CN/Mo(111)
functional: rev-vdW-DF2
nearest-neighbour C_ads–Mo_surf distance: 2.16 angstrom
nearest-neighbour N_ads–Mo_surf distance: 2.20 angstrom
C–N bond length in the adsorbate: 1.37 angstrom